First-principles data

Crystal & Symmetry & Case & Theory & Density of states within about 0.2 eV of the Fermi level [states/eV per atom] \\
\hline
palladium zirconium molybdenum selenide PdZrMoSe₆ & Cm, no. 8 & two-dimensional crystal, 2L & r2SCAN & 0.262 \\
zirconium iron nitride Zr₃FeN & Cmcm, no. 63 & (110) slab, 6.2 Å thick layer & r2SCAN & 0.851 \\
VMo₂ intermetallic & C2/m, no. 12 & (001) slab, 4.4 Å thick layer & PBEsol & 1.387 \\
zirconium tantalum carbide ZrTaC₂ & P4/nmm, no. 129 & (001) slab, 9.1 Å thick layer & HLE17 & 0.295 \\